Task: estimate the the free ion's multiplets result for Ba2PbCeO6 in I4/m.
Answer: effective magnetic moment of the free f ion at room temperature 0.00 μ_B

Task: estimate the the free ion's multiplets result for tetragonal SmPd6In in I4/mmm, #139.
Answer: effective magnetic moment of the free f ion at room temperature 1.6 μ_B

Q: What does the free ion's multiplets give for zircon-type ytterbium orthovanadate?
A: The effective magnetic moment of the free f ion at room temperature is 4.5 μ_B.

Task: estimate the the free ion's multiplets result for trigonal Yb2CCl2 in P-3m1, #164.
Answer: effective magnetic moment of the free f ion at room temperature 4.5 μ_B

Q: What does the free ion's multiplets give for tetragonal Eu2WO2N2 in I4/mmm, #139?
A: The effective magnetic moment of the free f ion at room temperature is 7.9 μ_B.

Q: What does the free ion's multiplets give for triclinic Ba2EuBiO6 in P-1, #2?
A: The effective magnetic moment of the free f ion at room temperature is 3.1 μ_B.

Task: estimate the the free ion's multiplets result for tetragonal lithium ytterbium oxide in I41/amd, #141.
Answer: effective magnetic moment of the free f ion at room temperature 4.5 μ_B

Q: What does the free ion's multiplets give for rhombohedral Na2DyScSe4 in R-3m, #166?
A: The effective magnetic moment of the free f ion at room temperature is 10.6 μ_B.

Task: estimate the the free ion's multiplets result for tetragonal SmCuP2 in I4/mmm, #139.
Answer: effective magnetic moment of the free f ion at room temperature 1.6 μ_B

Task: estimate the the free ion's multiplets result for orthorhombic europium carbodiimide in Pnnm, #58.
Answer: effective magnetic moment of the free f ion at room temperature 7.9 μ_B

Q: What does the free ion's multiplets give for monoclinic U3P3S in C2, #5?
A: The effective magnetic moment of the free f ion at room temperature is 3.7 μ_B.

Task: estimate the the free ion's multiplets result for trigonal ytterbium oxysulfide in P-3m1, #164.
Answer: effective magnetic moment of the free f ion at room temperature 4.5 μ_B

Task: estimate the the free ion's multiplets result for monoclinic EuSbO4 in P2/c, #13.
Answer: effective magnetic moment of the free f ion at room temperature 3.1 μ_B

Q: What does the free ion's multiplets give for orthorhombic Yb2PdGe6 in Amm2, #38?
A: The effective magnetic moment of the free f ion at room temperature is 4.5 μ_B.

Task: estimate the the free ion's multiplets result for tetragonal EuBi3O4Br4 in P4mm, #99.
Answer: effective magnetic moment of the free f ion at room temperature 3.1 μ_B

Q: What does the free ion's multiplets give for SmPd2As2 in I4/mmm?
A: The effective magnetic moment of the free f ion at room temperature is 1.6 μ_B.